DFT results

- product-side complex on the gas-phase ligand-exchange pathway from HfH3F + SiH4 to HfH4 + SiH3F, singlet state: ωB97X-D3(BJ) order of the additional hydrogen-silicon bond between the two reacting species from Mayer analysis 0.46, Hirshfeld fragment charge (first reactant) -0.07 e